Calculated properties

| Compound | Symmetry | System | Method | Remark | Result |
|---|---|---|---|---|---|
| wurtzite AlN with Gd on 41.7% of the cation sites | - | stress-free, one quasi-random Al28Gd20N48 cell | DFT-LDA | - | κ⊥ (static, perpendicular to c, fixed strain) 11.87; static dielectric constant along c at fixed strain 14.66 |
| gas-phase ion-pair formation e⁻ + CuCp2 → CuCp⁺ + Cp⁻ + e⁻ | - | - | ωB97M-V//ωB97X-D3(BJ) | not checked against measurements | thermochemical threshold at 0 K 7.61 eV |
| amorphous Al2O3 on amorphous SiO2 | - | O atom (bonded to 3 Al at 1.72 to 1.96 Å; 3.1 Å from the defect's centre; 5.2 Å into the amorphous Al2O3 from the interface) at an O vacancy (charge -2; 4.4 Å into the amorphous Al2O3 from the interface) in a stack | HSE06 ΔSCF | atoms' shifts narrowly missed their lab check; one small model of the interface; includes a wider rearrangement of the stack | O 1s binding energy shift relative to the average inside the defect-free amorphous Al2O3 -1.10 eV |
| amorphous Al2O3 with 7.2 OH per nm² | - | reaction O-[C6H15Si]* + MoCl5 → O-MoCl4* + [C6H15Si]Cl at a full inhibitor layer of butyl(dimethylamino)dimethylsilane (bound by SiMe2(nBu)(NMe2) + H* → SiC6H15* + C2H7N; 2.7 per nm²), less one molecule per cell,, 1.11 nm² cell, gas at 10 Pa | transition-state theory on HSE06-D3(BJ)//r²SCAN+rVV10 | not checked against measurements; from a constrained structure, not a true saddle; one patch of a glass that a learned potential made; the reference layer relaxed to a lower form; the slab has a lower form; the true top may be higher; with estimated vibrations | base-10 logarithm of the per-site net rate in s⁻¹ at 250 °C, assuming no competing reactions -4.3; base-10 logarithm of the per-site net rate in s⁻¹ at 400 °C, assuming no competing reactions -3.7; base-10 logarithm of the per-site net rate in s⁻¹ at 550 °C, assuming no competing reactions -3.3 |
| Rh(100) slab with a single F-for-Rh substitution at 3.7 Å depth | - | - | rev-vdW-DF2 | - | perpendicular height of fluorine measured from the outermost atoms of the clean surface -3.38 Å; F displacement from the ideal lattice site 0.45 Å; shortest F–Rh distance 2.35 Å; Bader charge on F -0.66 e; Δr_max (host atoms) 0.05 Å |
| Pnma Rh2Si(010) under a thin melt-quenched TiN layer | - | layer of 45 atoms per nm², mean of 2 samples, 80 Å² surface cell | DFT (r2SCAN) | a learned potential made the layer | avg. Rh-N bond length, deposit–substrate 2.15 Å; avg. Rh-Ti bond length, deposit–substrate 2.91 Å; avg. Si-Ti bond length, deposit–substrate 2.81 Å |
| amorphous SiBCN with 8% H (modelled as Si28B24N54C8H10) | - | reaction B-N + NH3 → B-NH2 + H-N of one molecule with one B-N bond, at one 1.46 Å bond picked for a low transition state, with the attacked B bonded to 1 N and 2 C, and the leaving N to 1 B and 2 Si at angles of 98° and 130° to the bond | PBE0-D3(BJ) on r²SCAN+rVV10 geometries | barely checked against measurements; the glass is a bond-switching model; this glass's gap and easiest reactions may be those of defects; probably about 0.2 eV too low, to judge by coupled cluster on molecules; the attacked bond doesn't fully break | transition-state energy relative to the gas-phase molecule and pristine glass -0.20 eV; Ea (from the molecule's lowest state next to the bond) 1.29 eV |
| interstitial B at the (101) twin boundary in C54 TiSi2 | - | 2.49 solute atoms per nm², with a the shortest axis and c the longest | PBEsol + Landauer transport | the same calculation in r2SCAN missed its lab check on pure metals' clean boundaries; the solute hardly binds there; the solute's site lies off the boundary plane; may not be converged | solute-induced increase in specific grain boundary resistance 0.657 fΩ m²; resistance-area product 1.63 fΩ m²; average probability of electron reflection 51.1 %; Landauer conductance per unit area 0.3143 ×10¹⁵ S/m² |
| clean tungsten (110) surface | - | (cyclopentadienyl)tris(dimethylamido)hafnium adsorbed on a full inhibitor layer of butyl(dimethylamino)dimethylsilane (bound by SiMe2(nBu)(NMe2) → SiC8H20N* + ½ H2; 2.0 per nm²), 1.48 nm² cell | transition-state theory on optB88-vdW//r²SCAN+rVV10 | not checked against measurements; with estimated vibrations | Arrhenius activation energy of molecular desorption at 250 °C 1.11 eV; common logarithm of k_des in s⁻¹ for the molecularly adsorbed species leaving intact at 150 °C 5.8; common logarithm of k_des in s⁻¹ for the molecularly adsorbed species leaving intact at 250 °C 8.4; common logarithm of k_des in s⁻¹ for the molecularly adsorbed species leaving intact at 350 °C 10.1 |
| CHCCCHCHC* → CHCHCCCH* + C* on Ni/Si-terminated NiSi(111) | - | - | RPBE//rev-vdW-DF2 | not checked against measurements; the surface itself rearranges | reaction energy with each species adsorbed separately -0.05 eV |
| aqueous oxidation of the Si-Si bond of SiF-Si under the dimer of a nine-atom cage cut from Si(100) and capped with H (a cluster model of silicon) by peracetic acid | - | 3 further explicit waters, etchant at 1 mol/L, multistep oxidation | PBE0-D3(BJ)/SMD//B3LYP-D4 | this method missed its lab check | ΔG of the reactant complex vs. separated reactants (25 °C) 29.4 kJ/mol; Gibbs free energy difference ΔG at 25 °C of transition state 1 (Si-O formation accompanied by H transfer) with respect to the sum of the isolated reactants 66.1 kJ/mol; relative Gibbs energy of the intermediate adduct (25 °C, separated reactants taken as zero) 62.8 kJ/mol; Gibbs free energy of TS2 (Si–O formation, Si–Si and O–O cleavage, H transfer) relative to the separated reactants at 25 °C 67.7 kJ/mol; Gibbs free energy of the product complex relative to the separated reactants at 25 °C -463.9 kJ/mol |
| phosphorus solute at the Σ11[1-10](113) symmetrical tilt grain boundary in face-centered cubic copper | - | one solute atom per 0.85 nm² | RPBE | the same calculation in r2SCAN missed its lab check | E_seg,min (from a bulk Cu substitutional site, negative if bound) -0.20 eV |
| gas-phase ligand exchange RuCp2 + Al(CH3)3 → Ru(CH3)Cp + Al(CH3)2Cp | - | - | collision-limit rate theory on PW6B95-D3(BJ)//ωB97X-D3(BJ) | not checked against measurements; no saddle was found, and the real rate may be far lower; one step's saddle wasn't found in DFT | log10 of an upper bound on the high-pressure-limit rate coefficient in cm³ molecule⁻¹ s⁻¹ at 100 °C -47.9; log10 of an upper bound on the high-pressure-limit rate coefficient in cm³ molecule⁻¹ s⁻¹ at 200 °C -39.2; log10 of an upper bound on the high-pressure-limit rate coefficient in cm³ molecule⁻¹ s⁻¹ at 300 °C -33.5; log10 of an upper bound on the high-pressure-limit rate coefficient in cm³ molecule⁻¹ s⁻¹ at 400 °C -29.5 |
| SiH2I_ads on molybdenum (110) | - | - | rev-vdW-DF2 | some starts fell apart, so it may be short-lived | nearest surface Mo distance from adsorbate Si 2.50 Å; nearest surface Mo distance from adsorbate H 1.85 Å; longest Si–H bond in the adsorbed species 1.74 Å; length of the Si–I bond in the adsorbed state 2.47 Å |
| gaseous Ge | - | name: germanium atom | ωB97M-V//ωB97X-D3(BJ) | not checked against measurements; an atom's spin-orbit lowering may be too small | IP_ad 7.66 eV |
| CuAl2 | I4/mcm | (2 1 1) surface, outer planes as cut: Al/Al/Al/Al at depths of 0.0/0.3/0.4/0.7 Å, axes: 6.0 × 6.0 × 4.9 Å | RPBE//rev-vdW-DF2 | not checked against measurements | surface energy γ (at mid-range chemical potentials) 0.93 J/m² |
| the reaction Ru(CH3CH)* → Ru* + CH3CH* on Ru(0001) | - | - | r²SCAN+rVV10//rev-vdW-DF2 | this method puts whole depositions too far uphill | reaction energy with each species adsorbed separately -0.17 eV |
| β-Si3N4 | - | O–O defect pair (O_N–O_N), charge 0, C1 symmetry, local vibrational mode: the only one, an asymmetric Si-O-Si stretch | RPBE at r²SCAN's lattice | the structure may be metastable in r2SCAN; may lie within the host's longitudinal optical band | harmonic frequency 1139 1/cm |
| Si(100)-(2×1), with one H on each dimer atom | - | reaction Si-H* + AlMe2Cl → Si-AlMeCl* + CH4 (ligand exchange on a hydrogen-ended surface), 1.18 nm² cell | r²SCAN+rVV10 | - | ΔZPE (adsorbed reactants → transition state) -0.01 eV; zero-point energy correction to the transition-state energy relative to the separated reactants 0.01 eV; ZPE(adsorbed pre-reaction complex) − ZPE(separated reactants) 0.02 eV; zero-point energy correction to the reaction energy (separated reactants to separated products) 0.07 eV |
| the gas-phase dissociative electron attachment e⁻ + WCl2(OH) → WCl2⁻ + OH | - | - | r²SCAN-D4//ωB97X-D3(BJ) | not checked against measurements; a ground state's spin is unsure | thermochemical threshold at 0 K 3.20 eV |
| elementary step CCHCH2CHC* + O* → CCHCHCHC* + OH* on Ir(111) | - | - | RPBE//rev-vdW-DF2 | a much lower path may exist | activation energy relative to the separately adsorbed reactants 1.26 eV |
| CaF2 | Fm-3m | fluorite-type structure, in shear on (001) along [100], other stresses relaxed | DFT (r2SCAN) | on a k-mesh that may miss the band edges | calculated band gap at 0% shear strain 8.04 eV; calculated band gap at 1.4% shear strain 8.04 eV; calculated band gap at 3.5% shear strain 8.04 eV; calculated band gap at 7% shear strain 8.03 eV; calculated band gap at 10.5% shear strain 8.01 eV; calculated band gap at 14% shear strain 7.99 eV |
| ZnInGaO4 | R3m | gallium vacancies, ordered model, charge -3, no free-carrier scattering, 1e20 defects/cm³ | PBEsol (partly with r²SCAN force constants) + T-matrix and Boltzmann transport | the same calculation in r2SCAN missed its lab check on dopants that give free carriers; the defect's scattering is probably a little low; the real, disordered material conducts heat much less well; a lower structure may have been missed; this charge state may not be the stable one | lattice thermal conductivity perpendicular to the c axis at 300 K 17.3 W/mK; c-axis lattice thermal conductivity κL at 300 K 13.9 W/mK |
| Cl substituting for one Zr atom at a depth of 4.6 Å in Si-terminated ZrSi2(021) | - | axes c < a < b, Cl relaxes off the site | rev-vdW-DF2 | this method missed its lab check on pure metals | E_sub (Cl from HCl(g) − ½H2(g), Zr to Zr(s)) 5.21 eV |